{"compound": "Ir1 Ti2 V2", "space_group": "I4/mmm", "method": "mBEEF", "remark": "doubtful: it includes the strain energy of another functional's geometry", "formation enthalpy [eV atom⁻¹]": -0.47}
{"compound": "Cd2Hg3Zn2Te7", "space_group": "P1", "system": "Li substituting for Hg (site 3 of 3), 1 in 6", "method": "r²SCAN", "energy of substitution [eV]": -0.94}
{"compound": "C2 Si1 Ti2 W1", "space_group": "P6₃/mmc", "system": "Bi-on-Si substitution, site fraction 1/8", "method": "r2SCAN+SOC", "mean density of states in a window of roughly ±0.4 eV centred on E_F [states/eV per atom]": 0.451}
{"compound": "scheelite-type BaWO₄", "system": "Hf-on-W substitution, site fraction 1/8", "method": "r²SCAN", "remark": "doubtful", "energy of substitution [eV]": 3.09}
{"compound": "MgAg2GeO4", "space_group": "I-4", "method": "HSE", "calculated band gap [eV]": 1.87}
{"compound": "Al1 Au1 La1", "space_group": "Imm2", "system": "(100) face, slab thickness = 4.6 Å", "method": "HSE", "remark": "doubtful: it includes the strain energy of another functional's geometry", "surface energy σ [J m⁻²]": 1.20}
{"compound": "C1 Cr1 Ga1 Ta1", "space_group": "P-6m2", "system": "neutral Ga on the Cr site, 32 atoms/cell", "method": "r2SCAN+rVV10", "mean density of states in a window of roughly ±0.4 eV centred on E_F [states/eV per atom]": 0.382, "spin polarization near the Fermi level [%]": 27.17, "maximum local spin moment [μ_B]": 1.979}
{"compound": "PdPtGe", "space_group": "P4/nmm", "method": "HSE", "mean density of states in a window of roughly ±0.4 eV centred on E_F [states/eV per atom]": 0.143}
{"compound": "ordered Hg₀.₇₅Zn₀.₂₅Se₀.₅Te₀.₅", "space_group": "R3m", "system": "(11-20) face, slab thickness = 11.0 Å", "method": "GGA-PBEsol", "ionization potential (IP) [eV]": 5.08}
{"compound": "Cu1 Te4 Y5", "space_group": "I4/m", "system": "Ag-on-Cu substitution, site fraction 1/4", "method": "r²SCAN", "mean density of states in a window of roughly ±0.4 eV centred on E_F [states/eV per atom]": 0.517}
{"compound": "Al5 Ga1 Sb6", "space_group": "R3", "system": "Hg-on-Ga substitution, site fraction 1/4", "method": "LDA", "calculated width of the largest electronic gap close to E_F [eV]": 0.752, "calculated energy gap between occupied and unoccupied states [eV]": 0.000}
{"compound": "Au3 In4 Sb2", "space_group": "P3m1", "system": "Ni-on-Au substitution (next to 7 In and 1 Sb), site fraction 1/12", "method": "MACE-MPA-0 (machine-learned potential)", "energy of substitution [eV]": 0.25}